First-principles data

When self-trapped holes (a peroxide at charge +2) in amorphous InGaZnO4 (cooled at 3 K/ps) (on atoms within a few Å of an O site at the top of the valence band, originally bonded to Zn at 1.86 Å, In at 2.03 Å, In at 2.10 Å) is calculated with DFT (r2SCAN) (remark: a learned potential made the glass; not checked against measurements, and a related check on crystals missed; a single hole may be bound too weakly; one site in one model), the trap depth E$_{c}$ − E$_{t}$ (+1/+2) is 0.97 eV and the trap level E$_{t}$ − E$_{v}$ (+1/+2) is 0.47 eV.